{"compound": "oxygen vacancy near the interface between HfO2 and Ga-terminated GaAs(001)", "system": "1.1 Å into the amorphous HfO2 from interface 2, the lower cation-terminated (001) face of GaAs against HfO2, at a site bonded to 1 Ga + 2 Hf", "method": "DFT-HSE06", "remark": "one site in one model; one charge is only metastable; includes a wider rearrangement of the stack; the defect moves or rebonds away from this site; not converged with the cell's size; a lower structure may be missing; this method missed its lab check; includes rebonding", "defect transition level above the valence band of GaAs for charge +1 → +2, without lattice relaxation after the transition [eV]": -0.27, "configuration-coordinate difference ΔQ between the +2 and +1 charge states [amu^½ Å]": 27.5}